With DFT (LDA), we obtain for Al_In (4-fold site) in In3S4 in I4_1/amd (1 in 12) a N(E) within ~0.4 eV of EF of 0.233 states/eV per atom. With DFT-PBEsol, we obtain for Cs substituting for Ba in Ba2WInO6 in Fm-3m (1 in 8) a N(E) within ~0.4 eV of EF of 0.529 states/eV per atom. Calculations on neutral H_i in TlFe2S2 in I4/mmm (25-atom cell) with BLYP yield a N(E) within ~0.4 eV of EF of 0.558 states/eV per atom. With SG4, we obtain for Pd substituting for Cu in Nb4CuSi in P4/mcc (1 in 8) a N(E) within ~0.4 eV of EF of 0.875 states/eV per atom.